Simulation summary

Mo(CO)6 adsorbed on α-cristobalite SiO2(101) with 4.9 Cl per nm² (1.63 nm² cell) was studied in HSE06-D3(BJ)//r2SCAN+rVV10 (remark: not checked against measurements), where its molecular adsorption energy, E(surface + molecule) − E(surface) − E(molecule) equals -0.54 eV.

Tricarbonyl(trimethylenemethane)ruthenium adsorbed on β-Si3N4(0001) with mixed OH/NH termination (6.0 and 6.0 groups per nm², respectively) (A = 1.50 nm² per cell) was studied in HSE06-D3(BJ)//r2SCAN+rVV10 (remark: not checked against measurements; the slab has a lower form), where its molecular adsorption energy, E(surface + molecule) − E(surface) − E(molecule) equals -0.64 eV.

(diisopropylamino)silane adsorbed on a full inhibitor layer of (dimethylamino)trimethylsilane (bound by SiMe3(NMe2) → SiC5H14N* + ½ H2; 2.0 per nm²), less one molecule per cell, on clean W(110) surface (A = 1.48 nm² per cell) was studied in r2SCAN+rVV10 (remark: not checked against measurements), where its molecular adsorption energy, E(surface + molecule) − E(surface) − E(molecule) equals -3.63 eV.

HfCl4 adsorbed on a full inhibitor layer of methanethiol (bound by MeSH → CH3S* + ½ H2; 6.3 per nm²) on clean Ru(0001) surface (A = 1.57 nm² per cell) was studied in optB88-vdW//r2SCAN+rVV10 (remark: not checked against measurements; the inhibitors move aside, over an unknown barrier), where its molecular adsorption energy, E(surface + molecule) − E(surface) − E(molecule) equals -0.88 eV.

Within r2SCAN+rVV10, MoCl5 adsorbed on a full inhibitor layer of iodoethane (bound by EtI + H* → C2H5* + HI; 4.5 per nm²) on amorphous Al2O3 surface with an OH density of 7.2 nm⁻² (A = 1.11 nm² per cell) (remark: not checked against measurements; one patch of a glass that a learned potential made; the slab has a lower form) is found to have a molecular adsorption energy, E(surface + molecule) − E(surface) − E(molecule) of -1.30 eV.